Simulation summary

An O atom (neighbours Ga at 1.87 Å (which has 4 O), Zn at 2.04 Å (3 O), Zn at 2.06 Å (4 O), In at 2.18 Å (6 O); 2.69 Å from the defect) at interstitial H (charge -1; as H on metal; nearest metals Zn at 1.6 Å, Zn at 2.0 Å, In at 2.7 Å, Ga at 2.8 Å and Zn at 3.1 Å) in a-InGaZnO₄ cooled at a rate of 270 × 10¹² K/s was studied in HSE06 ΔSCF on r2SCAN geometries (remark: not checked against measurements; a learned potential made the glass; usually not the lowest form at this charge; includes a lasting rearrangement of the glass; without the cell's charged background, about 0.2 eV higher per unit of positive charge), where its core-level O 1s binding-energy shift (relative to its element's mean in the defect-free film) equals -0.14 eV.